First-principles data

We ran r²SCAN+rVV10 on a tetragonal P4mm BaTiO₃(001) ferroelectric capacitor with Pt(001) electrodes under short-circuit boundary conditions (21 cation planes thick, ending in BaO, fcc Pt strained to fit the film, abrupt single-domain model, planes counted from the interface that the polarization points away from) (remark: not checked against measurements) and found that its layer-resolved density of states at E_F for cation layer 19 is 0.00013 per eV per cation, its layer-resolved density of states at E_F for cation layer 20 is 0.0068 per eV per cation and its layer-resolved density of states at E_F for cation layer 21 is 0.019 per eV per cation.